Computed values

r2SCAN gives interstitial O near the interface of SiO2 on Si3N4 (3.0 Å into the amorphous SiO2 from interface 1, bonded to 2 Si at charge 0, bonded to 2 Si at charge -2) (remark: one site in one model; shallow levels aren't counted; the defect moves or rebonds away from this site; its depth differs with its charge) a stable charge with the Fermi level at the VBM of amorphous Si3N4 of 0.00 e and a stable charge with the Fermi level at the CBM of amorphous Si3N4 of -2 e.